Formula  Space group  Case  Functional  Remark  Result
BuNH2 adsorbed on W(110), with half a layer of O in threefold hollows (2×1)  -  coverage 0.88 per nm², intact  r2SCAN+rVV10  not checked against measurements  adsorption energy (negative if bound) -1.59 eV
electron-induced fragmentation of a free Sn(NH2) molecule into a singly charged tin cation, neutral NH2 and 2 outgoing electrons  -  -  CCSD(T)//ωB97X-D3(BJ)  not checked against measurements  thermochemical threshold energy at 0 K 10.14 eV
[Pd(OH)(H2O)3]+ in water  -  square planar, singlet  ωB97M-V/SMD//B3LYP-D4 with no outer waters  -  intrinsic atomic orbital charge on Pd 1.02 e; intrinsic atomic orbital charge on the hydroxide ligand -0.56 e; mean intrinsic atomic orbital charge per water ligand 0.18 e; intrinsic atomic orbital charge on the most positive H 0.450 e
the gas-phase reaction V(OMe)4 → V(OMe)3 + OMe  -  -  r2SCAN-D4//PBE0-D3(BJ)  not checked against measurements  bond dissociation enthalpy at 298 K 361.7 kJ/mol
gas-phase dissociative ionization e⁻ + ZrMe2 → ZrMe + CH3⁺ + 2 e⁻  -  -  CCSD(T)//ωB97X-D3(BJ)  not checked against measurements; a ground state's spin is unsure; spin-contaminated  thermochemical threshold energy at 0 K 12.65 eV
amorphous InGaZnO4  -  O atom (bonded to 3 In and 1 Zn at 1.87 to 2.60 Å), defect-free, quenched sample 2  LAK on r2SCAN geometries  such values missed their lab check; a learned potential made the glass; the sign means little, as η is near 1  quadrupole coupling C_Q of ¹⁷O -1.16 MHz
gaseous MoOS2⁻  -  doublet, anion of: oxodisulfidomolybdenum  ωB97X-D3(BJ)  -  Mo-O distance 1.694 Å; Mo-S distance (center to ligand) 2.160 Å; O-Mo-S angle 119 degrees; S-Mo-S angle 122 degrees
gas-phase reaction Al(EtCp)Cl2 → AlCl2 + EtCp  -  -  CCSD(T)//PBE0-D3(BJ)  not checked against measurements  reaction enthalpy at 298 K 334.0 kJ/mol
gaseous SiClI  -  name: chloroiodosilylene  PBE0-D3(BJ)//ωB97X-D3(BJ)  -  vertical ionization energy 9.26 eV; adiabatic ionization energy 8.96 eV
wurtzite GaN with Sc on 33.3% of the cation sites  -  stress-free, one quasi-random Ga32Sc16N48 cell, single domain  r2SCAN  the same calculation in r2SCAN+rVV10 missed its lab check  piezoelectric constant d33 11.6 pm/V; piezoelectric constant d31 -4.6 pm/V; piezoelectric constant d15 -3.0 pm/V; piezoelectric constant d33,f of a clamped film (along c) 6.94 pm/V
amorphous SiO2 surface with an OH density of 4.1 nm⁻²  -  dichlorobis(cyclopentadienyl)hafnium adsorbed on a full inhibitor layer of bis(dimethylamino)dimethylsilane (bound by SiMe2(NMe2)2 + H* → SiC4H12N* + C2H7N; 2.1 per nm²), 1.45 nm² cell  rev-vdW-DF2//r2SCAN+rVV10  not checked against measurements; one patch of a glass that a learned potential made; the slab has a lower form  molecular adsorption energy (negative if bound) -0.81 eV
m-HfO2  -  In interstitial, in the lowest form on its migration path  PBEsol  a rival form or path lies close; not checked against measurements  lowest principal value of the elastic dipole (positive if it expands the crystal) (charge +1, Fermi level at the valence band top) 10.6 eV; middle principal value of the elastic dipole (positive if it expands the crystal) (charge +1, Fermi level at the valence band top) 20.8 eV; highest principal value of the elastic dipole (positive if it expands the crystal) (charge +1, Fermi level at the valence band top) 26.8 eV
isolated Rh atom on free-standing monolayer 1H-MoS2 with one ring bounded by three vacant S columns  -  where it lands  r2SCAN+rVV10  this method missed its lab check  distance from the sheet's mid-plane 1.50 Å
bare copper(111)  -  reaction benzotriazole → C6H5N3* (with its ring open), 0.88 nm² cell  r2SCAN+rVV10  not checked against measurements  reaction energy (from the separated reactants to the adsorbed products) -0.84 eV
unsupported w-AlN(11-20) film (P6_3mc, 10 cation layers)  -  with 1 H2O taken up on each face per 27 Å² cell  r2SCAN+rVV10  not checked against measurements  change from the bulk in the spacing between cation layers 1 and 2 (counted from the surface, mean of both faces) -6.1 %; change from the bulk in the spacing between cation layers 2 and 3 (counted from the surface, mean of both faces) 1.2 %; change from the bulk in the spacing between cation layers 3 and 4 (counted from the surface, mean of both faces) 0.1 %; change from the bulk in the spacing between cation layers 4 and 5 (counted from the surface, mean of both faces) -0.1 %; change from the bulk in the spacing between cation layers 5 and 6 (counted from the surface, mean of both faces) 0.1 %
isolated Cs⁰–Hg⁰ atom pair  -  lowest electronic state found, relative to the separate atoms  scalar-relativistic Hartree-Fock  not checked against measurements  interaction energy (2.6 Å apart) 2.550 eV; interaction energy (2.8 Å apart) 1.601 eV; interaction energy (3 Å apart) 1.007 eV; interaction energy (3.25 Å apart) 0.566 eV; interaction energy (3.5 Å apart) 0.322 eV; interaction energy (3.75 Å apart) 0.188 eV
Si-H bond cleavage in Si(SiH3)(OH)2-H (Si cluster model) by aqueous F⁻  -  3 further explicit waters, etchant at 1 mol/L, associative path  LC-ωPBE-D3(BJ)/SMD//B3LYP-D4  this method missed its lab check  Gibbs energy of the product complex relative to the separated reactants (25 °C) -54.5 kJ/mol
4H-SiC  No. 186  Fe interstitial, 4H polytype, charge -1, spin 1/2, about C1 symmetry, nucleus: Si with 4 C at 1.87 to 1.95 Å and 1 Fe at 2.25 Å, 2.25 Å from the atom with the most spin  PBEsol on HSE06 geometries  the isotropic part lacks core polarization  isotropic ²⁹Si hyperfine coupling a 7.37 MHz; axial ²⁹Si hyperfine coupling b (A∥ = a + 2b) -0.78 MHz
Bi adatom on a free-standing 1T-SnS2 monolayer containing a single top-layer S vacancy  -  -  r2SCAN+rVV10  this method missed its lab check  binding energy (at its deepest site, against the free atom, positive if bound) 2.25 eV; energy relative to bulk Bi (at its deepest site) 0.30 eV; energy relative to an adatom on the pristine sheet (at its deepest site) -1.51 eV
MoOBr on Mo(110)  -  -  rev-vdW-DF2  -  zero-point energy change on adsorption 0.04 eV; net Bader charge on the adsorbate -1.16 e; work function change on adsorption (one adsorbate per 1.12 nm²) -0.24 eV; highest harmonic wavenumber of the adsorbate 461 cm-1
amorphous In-Ga-Zn-O (In:Ga:Zn = 1:3:2)  -  O atom (bonded to 2 Ga and 1 Zn; 3.51 Å from the defect) at interstitial H (charge +1; as a hydroxyl; nearest metals Ga at 2.4 Å, Zn at 2.5 Å, Ga at 2.9 Å, In at 3.0 Å and In at 3.0 Å)  r2SCAN  such values missed their lab check; a learned potential made the glass  quadrupole coupling C_Q of ¹⁷O 5.40 MHz; field-gradient asymmetry η 0.35
gaseous ZnMeF⁺  -  doublet, cation of: fluoro(methyl)zinc  ωB97X-D3(BJ)  -  Hirshfeld charge on the Zn atom 0.89 e; Hirshfeld charge on the methyl ligand 0.39 e; Hirshfeld charge on the F atom -0.28 e; Hirshfeld spin population on the Zn atom 0.24; Hirshfeld spin population on the methyl ligand 0.72; Hirshfeld spin population on the F atom 0.05
reaction Al(Cp)* → Al* + (Cp)* on Al-terminated θ-CuAl2(001) precovered with 10.9 Al per nm²  -  1.46 nm² cell  harmonic transition-state theory on rev-vdW-DF2  this method missed its lab check on clean surfaces' barriers; the surface itself rearranges  log10 of the forward rate constant in s⁻¹ (200 °C) 6.0; log10 of the forward rate constant in s⁻¹ (300 °C) 7.0; log10 of the forward rate constant in s⁻¹ (400 °C) 7.8
monoclinic ZrO2  No. 14  substitutional Cl on the O site, charge 0, spin 1/2, on the O site with 3 Zr at a mean 2.09 Å, about C1 symmetry, nucleus: Zr with 7 O at 2.06 to 2.30 Å, 5.58 Å from the atom with the most spin  PBEsol on HSE06 geometries  hardly checked against measurements for such a metal; the orbital term is left out, and may be large; the isotropic part lacks core polarization  axial ⁹¹Zr hyperfine coupling b (A∥ = a + 2b) 0.45 MHz